Compound	Space group	System	Method	Remark	Result
HfSiO4	I41/amd	Re on Hf's site, with the pure elements as reservoirs	HSE06	a hybrid suits this metal reservoir poorly; not checked against measurements	defect formation energy with EF halfway between the VBM and CBM 9.45 eV; defect charge state q (EF at midgap) 0.00 e; defect formation energy of the +3 charge state for EF at the valence band edge 3.51 eV; defect formation energy of the +2 charge state for EF at the valence band edge 4.29 eV; defect formation energy of the +1 charge state for EF at the valence band edge 6.33 eV; defect formation energy of the 0 charge state for EF at the valence band edge 9.45 eV
hexagonal MoTe2	-	iridium substitutional on molybdenum (Ir_Mo), with the pure elements as reservoirs	HSE06	a hybrid suits this metal reservoir poorly; not checked against measurements	defect formation energy with EF halfway between the VBM and CBM 1.29 eV; defect charge state q (EF at midgap) 0.00 e; defect formation energy of the +1 charge state for EF at the valence band edge 0.94 eV; defect formation energy of the 0 charge state for EF at the valence band edge 1.29 eV; defect formation energy of the -1 charge state for EF at the valence band edge 2.11 eV
ordered Mg0.5Zn0.5Se	P-4m2	iron substitutional on zinc (Fe_Zn), an ordered alloy, with the pure elements as reservoirs	HSE06	a hybrid suits this metal reservoir poorly; not checked against measurements	defect formation energy with EF halfway between the VBM and CBM 0.38 eV; defect charge state q (EF at midgap) 0.00 e; defect formation energy of the +1 charge state for EF at the valence band edge -0.21 eV; defect formation energy of the 0 charge state for EF at the valence band edge 0.38 eV
YAG (Y3Al5O12)	Ia-3d	vanadium (V, which isn't a vacancy) on Y's site, with the pure elements as reservoirs	r2SCAN with HSE06 band edges	not checked against measurements	defect formation energy with EF halfway between the VBM and CBM 4.50 eV; defect charge state q (EF at midgap) 0.00 e
c-BN	-	gadolinium substitutional on boron (Gd_B), with the pure elements as reservoirs	HSE06	not converged with the cell's size; the guest's 4f shell is frozen; not checked against measurements	defect formation energy with EF halfway between the VBM and CBM 10.88 eV; defect charge state q (EF at midgap) 0.00 e; defect formation energy of the 0 charge state for EF at the valence band edge 10.88 eV
ordered In0.5Al0.5P	P-4m2	iron substitutional on indium (Fe_In), with the pure elements as reservoirs	r2SCAN with HSE06 band edges	not checked against measurements	defect formation energy with EF halfway between the VBM and CBM 1.30 eV; defect charge state q (EF at midgap) -1 e
zincblende CdS	F-43m	iron interstitial (Fe_i), with the pure elements as reservoirs	HSE06	a lower state may be missing; a hybrid suits this metal reservoir poorly; not checked against measurements	defect formation energy with EF halfway between the VBM and CBM 0.05 eV; defect charge state q (EF at midgap) 2 e; defect formation energy of the +2 charge state for EF at the valence band edge -2.06 eV; defect formation energy of the +1 charge state for EF at the valence band edge -0.27 eV
normal spinel MgAl2O4	-	erbium substitutional on aluminum (Er_Al), with the pure elements as reservoirs	r2SCAN with HSE06 band edges	the guest's 4f shell is frozen; not checked against measurements	defect formation energy with EF halfway between the VBM and CBM 0.85 eV; defect charge state q (EF at midgap) 0.00 e
ordered Ga0.25Al0.75P	P-43m	lead substitutional on aluminum (Pb_Al), an ordered alloy, with the pure elements as reservoirs	rev-vdW-DF2 with HSE06 band edges	not checked against measurements	defect formation energy with EF halfway between the VBM and CBM 2.43 eV; defect charge state q (EF at midgap) 1 e
ordered GeSe0.25S0.75	P-1	fluorine substitutional on sulfur (F_S), an ordered alloy, on the 2i site with 3 Ge neighbours at a mean 2.44 Å, with the pure elements as reservoirs	r2SCAN+rVV10 with HSE06 band edges	not checked against measurements	defect formation energy with EF halfway between the VBM and CBM -1.31 eV; defect charge state q (EF at midgap) 1 e
BiSbTe3	P2/m	niobium substitutional on antimony (Nb_Sb), an ordered alloy, with the pure elements as reservoirs	HSE06	an unsure finite-size correction; a hybrid suits this metal reservoir poorly; not checked against measurements	defect formation energy with EF halfway between the VBM and CBM -0.35 eV; defect charge state q (EF at midgap) 0.00 e; defect formation energy of the +2 charge state for EF at the valence band edge -0.72 eV; defect formation energy of the +1 charge state for EF at the valence band edge -0.61 eV; defect formation energy of the 0 charge state for EF at the valence band edge -0.35 eV; defect formation energy of the -1 charge state for EF at the valence band edge 0.20 eV
monoclinic As2Se3	P21/c	Gd on As's site, on the 4e site with 3 Se neighbours at a mean 2.42 Å, with the pure elements as reservoirs	rev-vdW-DF2 with HSE06 band edges	not converged with the cell's size; the guest's 4f shell is frozen; not checked against measurements	defect formation energy with EF halfway between the VBM and CBM -3.54 eV; defect charge state q (EF at midgap) 0.00 e
In3AlAs4	P-43m	Ag on In's site, an ordered alloy, with the pure elements as reservoirs	r2SCAN+rVV10 with HSE06 band edges	not checked against measurements	defect formation energy with EF halfway between the VBM and CBM 2.32 eV; defect charge state q (EF at midgap) -1 e
stibnite (Sb2S3)	-	ruthenium interstitial (Ru_i), with the pure elements as reservoirs	HSE06	a lower state may be missing; a hybrid suits this metal reservoir poorly; not checked against measurements	defect formation energy with EF halfway between the VBM and CBM 0.29 eV; defect charge state q (EF at midgap) 2 e; defect formation energy of the +3 charge state for EF at the valence band edge -2.02 eV; defect formation energy of the +2 charge state for EF at the valence band edge -1.54 eV; defect formation energy of the -2 charge state for EF at the valence band edge 3.45 eV; defect formation energy of the -4 charge state for EF at the valence band edge 6.25 eV
ordered AlSb0.75As0.25	P-43m	lead substitutional on aluminum (Pb_Al), an ordered alloy, with the pure elements as reservoirs	rev-vdW-DF2 with HSE06 band edges	not checked against measurements	defect formation energy with EF halfway between the VBM and CBM 1.46 eV; defect charge state q (EF at midgap) 1 e
ordered Ga0.125Al0.875N	Cm	potassium substitutional on aluminum (K_Al), an ordered alloy, on the 2a site with 4 N neighbours at a mean 1.90 Å, with the pure elements as reservoirs	rev-vdW-DF2 with HSE06 band edges	a lower state may be missing; not converged with the cell's size; not checked against measurements	defect formation energy with EF halfway between the VBM and CBM 7.98 eV; defect charge state q (EF at midgap) -2 e
CuAu-I Ga0.5Al0.5As	-	barium substitutional on aluminum (Ba_Al), an ordered alloy, with the pure elements as reservoirs	HSE06	not checked against measurements	defect formation energy with EF halfway between the VBM and CBM 2.06 eV; defect charge state q (EF at midgap) -1 e; defect formation energy of the +1 charge state for EF at the valence band edge 1.96 eV; defect formation energy of the 0 charge state for EF at the valence band edge 2.23 eV; defect formation energy of the -1 charge state for EF at the valence band edge 2.98 eV
zincblende GaSb	-	barium substitutional on gallium (Ba_Ga), with the pure elements as reservoirs	r2SCAN+rVV10 with HSE06 band edges	an unsure finite-size correction; not converged with the cell's size; not checked against measurements	defect formation energy with EF halfway between the VBM and CBM 0.80 eV; defect charge state q (EF at midgap) -1 e
ordered In0.25Al0.75As	P-43m	iridium substitutional on indium (Ir_In), an ordered alloy, in the growth that favours it most, with chemical potentials relative to the elements of -1.11 eV for Ir and -0.49 eV for In	r2SCAN with HSE06 band edges	not checked against measurements	defect formation energy with EF halfway between the VBM and CBM 3.22 eV
rhombohedral BaTiO3	R3m	magnesium interstitial (Mg_i), with the pure elements as reservoirs	r2SCAN with HSE06 band edges	a lower state may be missing; not checked against measurements	defect formation energy with EF halfway between the VBM and CBM -0.01 eV; defect charge state q (EF at midgap) 2 e
ordered Mg0.125Zn0.875Se	F-43m	arsenic substitutional on selenium (As_Se), an ordered alloy, on the 16e site with 4 Zn neighbours at a mean 2.47 Å, with the pure elements as reservoirs	r2SCAN with HSE06 band edges	not checked against measurements	defect formation energy with EF halfway between the VBM and CBM 1.81 eV; defect charge state q (EF at midgap) -1 e
zincblende GaP	-	manganese interstitial (Mn_i), with the pure elements as reservoirs	rev-vdW-DF2 with HSE06 band edges	a lower state may be missing; not checked against measurements	defect formation energy with EF halfway between the VBM and CBM 2.34 eV; defect charge state q (EF at midgap) 1 e
bixbyite La2O3	-	tungsten interstitial (W_i), with the pure elements as reservoirs	r2SCAN with HSE06 band edges	a lower state may be missing; not checked against measurements	defect formation energy with EF halfway between the VBM and CBM 2.65 eV; defect charge state q (EF at midgap) 3 e
Ga7AlAs8	F-43m	interstitial Li, an ordered alloy, with the pure elements as reservoirs	HSE06	a lower state may be missing; not checked against measurements	defect formation energy with EF halfway between the VBM and CBM -0.42 eV; defect charge state q (EF at midgap) 1 e; defect formation energy of the +1 charge state for EF at the valence band edge -1.16 eV
luzonite Ga0.75Al0.25As	P-43m	hydrogen interstitial (H_i), an ordered alloy, with the pure elements as reservoirs	r2SCAN with HSE06 band edges	a lower state may be missing; not checked against measurements	defect formation energy with EF halfway between the VBM and CBM 1.46 eV; defect charge state q (EF at midgap) 1 e
ferroelectric LiTaO3	-	selenium substitutional on oxygen (Se_O), with the pure elements as reservoirs	rev-vdW-DF2 with HSE06 band edges	not checked against measurements	defect formation energy with EF halfway between the VBM and CBM 5.65 eV; defect charge state q (EF at midgap) 2 e
orthorhombic PbZrO3	-	selenium substitutional on oxygen (Se_O), on the 4f site with 2 Zr neighbours at a mean 2.05 Å, with the pure elements as reservoirs	rev-vdW-DF2 with HSE06 band edges	a lower state may be missing; not checked against measurements	defect formation energy with EF halfway between the VBM and CBM 4.15 eV; defect charge state q (EF at midgap) 0.00 e
orthorhombic Sb2Se3	Pnma	oxygen interstitial (O_i), with the pure elements as reservoirs	HSE06	a lower state may be missing; not checked against measurements	defect formation energy with EF halfway between the VBM and CBM -0.50 eV; defect charge state q (EF at midgap) -2 e; defect formation energy of the +2 charge state for EF at the valence band edge -1.07 eV; defect formation energy of the 0 charge state for EF at the valence band edge -0.31 eV; defect formation energy of the -2 charge state for EF at the valence band edge 0.94 eV
galena (PbS)	-	rhodium substitutional on lead (Rh_Pb), with the pure elements as reservoirs	HSE06	a hybrid suits this metal reservoir poorly; not checked against measurements	defect formation energy with EF halfway between the VBM and CBM 1.27 eV; defect charge state q (EF at midgap) 1 e; defect formation energy of the +1 charge state for EF at the valence band edge 0.87 eV; defect formation energy of the 0 charge state for EF at the valence band edge 1.35 eV; defect formation energy of the -2 charge state for EF at the valence band edge 2.83 eV
yttrium aluminum nitride YAl3N4	Cm	strontium substitutional on aluminum (Sr_Al), an ordered alloy, on the 2a site with 4 N neighbours at a mean 1.96 Å, with the pure elements as reservoirs	r2SCAN with HSE06 band edges	a lower state may be missing; not converged with the cell's size; not checked against measurements	defect formation energy with EF halfway between the VBM and CBM 2.14 eV; defect charge state q (EF at midgap) -1 e
Si2CN4	Aea2	niobium substitutional on carbon (Nb_C), with the pure elements as reservoirs	HSE06	a hybrid suits this metal reservoir poorly; not checked against measurements	defect formation energy with EF halfway between the VBM and CBM 1.37 eV; defect charge state q (EF at midgap) 1 e; defect formation energy of the +2 charge state for EF at the valence band edge -1.91 eV; defect formation energy of the +1 charge state for EF at the valence band edge -1.52 eV; defect formation energy of the -1 charge state for EF at the valence band edge 5.06 eV; defect formation energy of the -3 charge state for EF at the valence band edge 14.00 eV
HfZrO4	P21	Bi on Hf's site, an ordered alloy, with the pure elements as reservoirs	r2SCAN with HSE06 band edges	not checked against measurements	defect formation energy with EF halfway between the VBM and CBM 8.12 eV; defect charge state q (EF at midgap) -1 e